Computed values

Crystal	Space group	System	Method	Remark	Result
unsupported (110) slab of rutile GeO2 (space group P42/mnm) containing 6 cation layers	-	2×1 lateral cell, bare surfaces	r²SCAN+rVV10	not checked against measurements; the k-mesh can miss a band edge	E_vac − E_CBM(bulk) averaged over both faces 6.03 eV
tetragonal Nb4N3	No. 139	O in an interstitial position (O_i), additional low-lying site, O in 6-fold Nb coordination, offset by 2.07 Å from the nearest unrelaxed Nb position	DFT-r2SCAN	-	net Bader charge of oxygen -1.39 e; volume of the O atom's Bader basin 10.7 Å³
amorphous 2:3:1 indium-gallium-zinc oxide	-	O atom (of a hydroxyl; neighbours Ga at 2.01 Å (which has 5 O), In at 2.18 Å (6 O), In at 2.38 Å (6 O); H at 0.972 Å; 0.97 Å from the defect) at interstitial H (charge +1; as a hydroxyl; nearest metals Ga at 2.5 Å, In at 2.6 Å, In at 2.8 Å, In at 2.8 Å and In at 3.1 Å), 1 eV line broadening, absolute energy scale set by the measured peak of ZnO	r²SCAN with half a core hole	such values missed their lab check; a learned potential made the glass	O K-edge absorption onset at a cross section of 0.25 Mb 534.14 eV; E_centroid (O K-edge XAS, 528–548 eV) 540.22 eV; O K-edge NEXAFS peak position (1st of 2) 537.0 eV; energy position of oxygen K-edge XANES peak 2 of 2 541.6 eV
Ga substituting for As near the pseudomorphic In0.5Ga0.5As/InP(001) interface	-	1.0 Å into In0.5Ga0.5As from interface no. 1, site having 1 Ga and 3 In atoms as bonding partners	DFT-HSE06	one site in one model; one charge is only metastable; not converged with the cell's size; this method missed its lab check	Fermi level position above the In0.5Ga0.5As VBM where the stable charge state changes between +2 and +1 -0.30 eV; Ec − E(+2/+1), In0.5Ga0.5As 0.82 eV; Fermi level position above the InP VBM where the stable charge state changes between +2 and +1 0.16 eV; Ec − E(+2/+1), InP 1.16 eV; Fermi level position above the In0.5Ga0.5As VBM where the stable charge state changes between +1 and 0 -0.09 eV; Ec − E(+1/0), In0.5Ga0.5As 0.61 eV